Computed values

We ran RPBE on a single Ru adatom on Cu(100) with Cr in a quarter of its top layer (remark: not checked against measurements; functionals disagree on its spin; the added element's arrangement is assumed) and found that its Ea for hopping along the fast-diffusion direction is 0.998 eV and its exchange-mechanism migration barrier of the adatom at the surface is 0.773 eV.
We ran r²SCAN+rVV10 on a single Cu adatom on two layers of pseudomorphic Pt on Ru(0001) (remark: not checked against measurements; the added element's arrangement is assumed) and found that its Ea for hopping along the fast-diffusion direction is 0.164 eV.
When a single Ti adatom on W(110) is calculated with DFT (PBEsol) (remark: the same calculation in r2SCAN+rVV10 missed its lab check on barriers), the Ea for hopping along the fast-diffusion direction is 0.480 eV.